Simulation summary

Task: estimate the DFT (LDA) result for Nb6PdRh (Pm-3).
Answer: cell volume per atom 16 Å³/atom

Task: estimate the MS2 result for MgZrIrIn (F-43m, #216) (uniaxial strain ε = -1.5% along [110]).
Answer: cell volume per atom 18 Å³/atom